Computed values

1. MgMo2S4 [Fd-3m]: r²SCAN calculated density 4.303 g cm⁻³, nearest-neighbor distance averaged over all atoms 2.390 Å, a-axis lattice constant 10.21 Å, average S-site bond length (4 nearest neighbors) 2.441 Å
2. CaGeP2 [I-42d, #122]: r²SCAN calculated density 3.145 g cm⁻³, nearest-neighbor distance averaged over all atoms 2.455 Å, a-axis lattice constant 6.674 Å, c lattice constant 8.280 Å, average Ca-site bond length (4 nearest neighbors) 2.891 Å